formula, space group, case, method, remark, result
Ti3Sb, I4/mmm, -, hybrid DFT (HSE06), -, DOS within ~0.4 eV of EF 0.640 states/eV per atom; electron spin polarization in an energy window around EF 16.62 %; max. atomic spin moment ms 1.026 μ_B
NaBeP(100), "P4/nmm, tetragonal", 7.5-Å-thick slab, N12-SX, doubtful: it includes the strain energy of another functional's geometry, surface energy σ 0.69 J/m²
SnGe4S2Se3, R3m, "(11-20) surface, 7.8 Å film", DFT (r2SCAN), "doubtful: the cells may differ in a second way, such as a distortion that only some of them made, so their differences needn't come from the stated change", CBM depth below vacuum 3.97 eV
Sc8As3Te4S, "R-3m, rhombohedral", "point defect V_Sc (q = 0) (next to 3 As and 3 Te), 32-atom host supercell", DFT-PBEsol, -, DOS within ~0.4 eV of EF 0.405 states/eV per atom
mu-Ta7Fe6(10-11), -, 8.4-Å-thick slab, DFT-PBEsol, -, E_vac − EF 4.29 eV
VWO5, "C2/c, monoclinic", -, PET-OMat-S (machine-learned potential), -, cell volume per atom 15.5 Å³ per atom
Sr2AuIn7, Cmm2, "Ba substituting for Sr (next to 16 In), 1 in 6", rev-vdW-DF2, -, DOS within ~0.4 eV of EF 0.319 states/eV per atom
Cu2PdGeSe4, "I-42m, tetragonal", "point defect P_Se, 1-in-16 replacement", BEEF-vdW, doubtful: it includes the strain energy of another functional's geometry, substitutional energy 0.42 eV
VNbO4(110), "C2/m, monoclinic", 3.7-Å-thick slab, DFT (r2SCAN), -, magnetic moment per atom 0.33 μB per atom
CsRbCd2SbAs, "Imm2, orthorhombic", -, MACE-MPA-0 (machine-learned potential), -, bulk modulus K 17 GPa
In4N3As, Cm, "Si substituting for In (next to 4 N), 1 in 16", DFT (r2SCAN), -, DOS within ~0.4 eV of EF 0.106 states/eV per atom
HfMoSi, Pnma, -, hybrid DFT (HSE06), -, computed bandgap 0.00 eV